crystal; symmetry; system; method; remark; net spin moment of the cell [μB]; largest spin moment on one atom [μB]
Cs2PdBr4; P4/mmm, tetragonal; Se dopant on a Br site, 1-in-16 replacement; SCAN; -; 1; 0.494
antifluorite Li2S; Fm-3m; Cd substituting for Li, 1 in 32; rSCAN; -; 1; 0.229
HfZrSnSe6; P3m1, trigonal; neutral Sn vacancy, 36-site supercell; r²SCAN+D3(BJ); doubtful: the moment doesn't fit the electron count, so bands are partly filled on this k-mesh; 3.788; 0.395
ε-FeSi; -; neutral Fe vacancy, 32-site supercell; PBE; -; 2; 0.622
GaBAsSb; R3m; neutral As vacancy, 28-atom cell; LDA; doubtful; 0.425; 0.050
InAl2N3; P3m1, trigonal; neutral In vacancy (site 2 of 2), 36-site supercell; PBEsol; doubtful: the moment doesn't fit the electron count, so bands are partly filled on this k-mesh; 2.07; 0.418
AgCuPO4; P2_1/c, monoclinic; neutral Cu vacancy, 28-site supercell; PBE0; -; 1; 0.794
rock-salt MgS; Fm-3m, cubic; As dopant on a S site, with 3.7% arsenic; r²SCAN+D4; -; 1; 0.321